According to DFT-r2SCAN, Co4Rh (I4/m) has an elastic constant C16 of -36.5 GPa. According to DFT-r2SCAN, CmTaO4 (P2/c) has an elastic constant C11 of 288 GPa, an elastic constant C12 of 104 GPa, an elastic constant C13 of 131 GPa, an elastic constant C22 of 198 GPa, an elastic constant C23 of 100 GPa and an elastic constant C33 of 296 GPa. According to DFT-r2SCAN, LaSc₂Ag intermetallic (P4/mmm) has an elastic constant C11 of 89.9 GPa, an elastic constant C12 of 24.5 GPa, an elastic constant C13 of 39.2 GPa, an elastic constant C33 of 66.7 GPa, an elastic constant C44 of 38.1 GPa and an elastic constant C66 of 35.1 GPa. At the DFT-r2SCAN level, Ca₂GaIrO₆ (calcium gallium iridium oxide) (P2₁/c) shows an elastic constant C46 of -9.1 GPa. At the r²SCAN+U+rVV10 level, dipotassium tetrachlorocobaltate (P2₁/c) shows an elastic constant C11 of 23.0 GPa, an elastic constant C12 of 16.2 GPa, an elastic constant C13 of 11.5 GPa, an elastic constant C22 of 38.0 GPa, an elastic constant C23 of 15.5 GPa and an elastic constant C33 of 32.2 GPa. At the r²SCAN+U level, MgZn₂Mn₃O₈ (magnesium zinc manganese oxide) (P1) shows an elastic constant C45 of -7.2 GPa, an elastic constant C46 of -1.4 GPa and an elastic constant C56 of -5.4 GPa. At the r²SCAN+rVV10 level, Ba6PS2I3 (C2/m) shows an elastic constant C44 of 27.5 GPa, an elastic constant C55 of 27.6 GPa, an elastic constant C66 of 19.7 GPa, an elastic constant C15 of -13.1 GPa, an elastic constant C25 of 12.8 GPa and an elastic constant C35 of -0.3 GPa. At the r²SCAN+rVV10 level, SbTe₂ (Cmce) shows an elastic constant C44 of 6.3 GPa, an elastic constant C55 of 15.6 GPa and an elastic constant C66 of 21.7 GPa. At the DFT-r2SCAN level, Ti₅RuRh₄ intermetallic (P4/mmm) shows an elastic constant C11 of 238 GPa, an elastic constant C12 of 220 GPa, an elastic constant C13 of 169 GPa, an elastic constant C33 of 298 GPa, an elastic constant C44 of 64.4 GPa and an elastic constant C66 of 67.2 GPa. According to DFT-r2SCAN, ScMg₂Pd₂ intermetallic (C2/m) has an elastic constant C44 of 34.5 GPa, an elastic constant C55 of 33.9 GPa, an elastic constant C66 of 55.8 GPa, an elastic constant C15 of 16.0 GPa, an elastic constant C25 of -20.9 GPa and an elastic constant C35 of -10.1 GPa. According to DFT-r2SCAN, Cu2RhTeO6 (P-1) has an elastic constant C45 of -4.0 GPa, an elastic constant C46 of -5.9 GPa and an elastic constant C56 of -10.9 GPa. At the DFT-r2SCAN level, NaLiHSiB₃O₈ (P2₁/c) shows an elastic constant C11 of 125 GPa, an elastic constant C12 of 28.0 GPa, an elastic constant C13 of 11.2 GPa, an elastic constant C22 of 109 GPa, an elastic constant C23 of 42.5 GPa and an elastic constant C33 of 131 GPa.